formula & space group & case & method & remark & result \\
\hline
WTi₃Mo₂C₆ & No. 12 & - & DFT-PBEsol & - & density of states within about 0.4 eV of the Fermi energy 0.330 states/eV per atom \\
Ni₆BSi₂ & No. 157 & - & optPBE-vdW & - & density of states within about 0.4 eV of the Fermi energy 0.508 states/eV per atom \\
La4Ge2As & I-42d & Bi substituting for As, 1 in 4 & r2SCAN+SOC & - & density of states within about 0.4 eV of the Fermi energy 0.711 states/eV per atom \\
Zr₂MoRh & No. 123 & Pb on the Mo site (PbMo), substituted fraction x = 1/8 & HISS & - & density of states within about 0.4 eV of the Fermi energy 0.568 states/eV per atom \\
Mn₃Fe₄ & No. 160 & Cr on the Fe site (CrFe) (site 3 of 4), 25% Cr-doped & DFT-PBEsol & not the ground state & density of states within about 0.4 eV of the Fermi energy 1.462 states/eV per atom; near-E_F spin polarization 0.38 %; total spin magnetic moment of the cell 2.101 Bohr magnetons; maximum site-projected spin moment 0.858 Bohr magnetons \\
Au₁₂Ag₃Al & No. 123 & - & DFT-r2SCAN & - & density of states within about 0.4 eV of the Fermi energy 0.286 states/eV per atom \\
YZr₂Pt₉ & No. 123 & neutral Pt-site vacancy (VPt) (site 3 of 4), 24-atom simulation cell & vdW-DF3-opt1 & - & density of states within about 0.4 eV of the Fermi energy 0.372 states/eV per atom \\
Ir4InSe8 & I-4m2 & neutral In-on-Se antisite (3-fold site), 26-atom cell & r2SCAN-L & - & density of states within about 0.4 eV of the Fermi energy 0.235 states/eV per atom \\